## Li at the Σ5 (310)[001] symmetric tilt grain boundary in fcc Cu, substituting for Cu 2.1 Å from the boundary plane, one solute atom per 0.81 nm²
r²SCAN results
remark: this method missed its lab check
segregation energy from a substitutional site in bulk Cu (negative if bound): -0.04 eV